DFT results

| crystal | space group | case | functional | result |
|---|---|---|---|---|
| barium tantalum niobium oxide Ba2Ta5Nb3O12 | Fmmm, #69 | - | DFT-r2SCAN | DOS near EF (about ±0.4 eV) 0.195 states/eV per atom; mixing enthalpy with respect to P4/mmm BaNb4O6 and P4/mmm BaTa4O6 -5.986 meV/atom |
| ScGe3 | Cmcm | neutral Sc vacancy, 32-atom cell | DFT-r2SCAN | DOS near EF (about ±0.4 eV) 0.374 states/eV per atom |
| Sc3SiS2 | Immm, #71 | - | SOGGA | DOS near EF (about ±0.4 eV) 0.329 states/eV per atom |
| Mn2Ga2Si | - | (0001) film, about 10 Å thick (on the ordered crystal's own axes) | DFT-PBEsol | magnetic moment 0.77 Bohr magnetons per atom |
| ordered Sr0.5Ca1.5Zn | P4/mmm, #123 | (101)-oriented surface, thickness t = 14.3 Å | DFT-r2SCAN | surface energy per unit area 0.72 J/m² |
| ordered Ta2.5Nb0.5Cd2 | Cmmm, #65 | - | DFT-PBEsol | DOS near EF (about ±0.4 eV) 0.545 states/eV per atom; mixing enthalpy with respect to I4/mmm Ta3Cd2 and I4/mmm Nb3Cd2 1.468 meV/atom |
| cadmium mercury oxide Cd2HgO3 | R-3m, #166 | - | DFT-PBEsol | incompressibility 110 GPa |
| FrCuO | Cmcm | - | PET-MAD-S 1.6 (machine-learned potential) | G_VRH 9.51 GPa; Young's modulus E in the Hill approximation 24.71 GPa; Hill-averaged Poisson ratio 0.298; longitudinal sound velocity vl (polycrystalline) 2.342 km s⁻¹; isotropic aggregate VS 1.255 km s⁻¹; Debye characteristic temperature from elastic data 137.9 K |